Simulation summary

compound	space group	method	density ρ [g/cc]	mean NN distance [Å]	lattice parameter along the a axis [Å]	cell length c [Å]	⟨d⟩ from the Cd site to its 2 NNs [Å]
CsCd2GaSe4	I-42m, tetragonal	DFT (r2SCAN)	5.200	2.608	7.102	9.413	2.743